Simulation summary

We ran SCAN on SnWS2Se2 (P3m1) (remark: doubtful: it includes the strain energy of another functional's geometry) and found that its ΔE_f is -0.29 eV atom⁻¹.
When ordered Sc0.6Al0.2Ga0.2N (Imm2) is calculated with PET-MAD-S 1.6 (machine-learned potential), the ΔE_f is -1.58 eV atom⁻¹.
We ran r2SCAN+D3(BJ) on MoTiZr2S8 (P-3m1) and found that its ΔE_f is -1.45 eV atom⁻¹.
When Cu3Au4Ru (Pmmm) is calculated with PBEsol, the ΔE_f is 0.12 eV atom⁻¹.
We ran PBEsol on Ni2Pt5Co2Fe (P2/m) and found that its ΔE_f is -0.11 eV atom⁻¹.
When NiCoFe14 (I4/mmm) is calculated with r²SCAN (remark: doubtful: it includes the strain energy of another functional's geometry), the ΔE_f is -0.04 eV atom⁻¹.
When Pt7Ge3Si (P-6m2) is calculated with SevenNet-l3i5 (machine-learned potential), the ΔE_f is -0.36 eV atom⁻¹.
We ran LDA on TaV4C5 (I4/m) (remark: doubtful: it includes the strain energy of another functional's geometry) and found that its ΔE_f is -0.56 eV atom⁻¹.
When MnBO3 (R-3c) is calculated with LDA, the ΔE_f is -2.31 eV atom⁻¹.
When Ti5Pt4Al (P4/mmm) is calculated with r²SCAN, the ΔE_f is -0.81 eV atom⁻¹.
When Nb2InSn3 (Fdd2) is calculated with PET-MAD-S 1.6 (machine-learned potential), the ΔE_f is -0.08 eV atom⁻¹.
We ran PET-OMat-S (machine-learned potential) on Sc2Fe2Zn (Immm) and found that its ΔE_f is -0.16 eV atom⁻¹.
We ran PBEsol on ZrTiNi2Au2Al2 (P3m1) and found that its ΔE_f is -0.58 eV atom⁻¹.
When CaAs (Fm-3m) is calculated with MS-PBEl, the ΔE_f is -0.73 eV atom⁻¹.
We ran r²SCAN on FeYB (P4/nmm) (remark: doubtful: it relaxed to a cell whose proportions differ from the given one's by over 8%) and found that its ΔE_f is -0.32 eV atom⁻¹.
When NiPtRhFe (Pmmm) is calculated with r²SCAN, the ΔE_f is -0.23 eV atom⁻¹.
We ran HSE06+D3(BJ) on 1T-TaS2 (P-3m1) and found that its ΔE_f is -1.25 eV atom⁻¹. In the lab, TaS2 (hexagonal) shows a formation enthalpy of -354 kJ/mol (298 K).
We ran WC on Hf5Al2N3 (R-3m) (remark: doubtful: it includes the strain energy of another functional's geometry) and found that its ΔE_f is -1.48 eV atom⁻¹.
When NaCuIn2Se4 (Aem2) is calculated with vdW-DF-C09, the ΔE_f is -0.51 eV atom⁻¹.
We ran HSE06 on FeK3O4 (I4/mmm) and found that its ΔE_f is -1.22 eV atom⁻¹.
We ran AM05 on PtS (P42/m) (remark: doubtful: it includes the strain energy of another functional's geometry) and found that its ΔE_f is -0.37 eV atom⁻¹. In the lab, PtS (cooperite, P42/mmc) shows a formation enthalpy of -81.6 kJ/mol.
When ordered Hf0.5Ti0.5S2 (I-4) is calculated with PBEsol, the ΔE_f is -1.12 eV atom⁻¹.
We ran PBEsol on AlGa2P3 (Cm) and found that its ΔE_f is -0.46 eV atom⁻¹.
When PdW4 (Fmmm) is calculated with MACE-MPA-0 (machine-learned potential), the ΔE_f is 0.08 eV atom⁻¹.
When HfV2Sn3 (Cmcm) is calculated with PBE, the ΔE_f is 0.05 eV atom⁻¹.
When Zn3Cd3S2Se4 (P3m1) is calculated with LDA, the ΔE_f is -0.64 eV atom⁻¹.
We ran TPSS on Cu3Co4Ni5 (Pmm2) (remark: doubtful: it includes the strain energy of another functional's geometry) and found that its ΔE_f is 0.09 eV atom⁻¹.
When Sn4CuLiZrHf (Pmm2) is calculated with LDA (remark: doubtful: it includes the strain energy of another functional's geometry), the ΔE_f is -0.35 eV atom⁻¹.
When CSe2 (Pna2_1) is calculated with rVV10, the ΔE_f is 0.68 eV atom⁻¹.
We ran LDA on ZrNbGe (P4/nmm) (remark: doubtful: it includes the strain energy of another functional's geometry) and found that its ΔE_f is -0.74 eV atom⁻¹.
When Cu3Ag4Co (Pm) is calculated with HSE06 (remark: doubtful: it includes the strain energy of another functional's geometry), the ΔE_f is 0.17 eV atom⁻¹.
We ran OFR2 on Cu2MoHf5 (I4/mmm) (remark: doubtful: it includes the strain energy of another functional's geometry) and found that its ΔE_f is -0.01 eV atom⁻¹.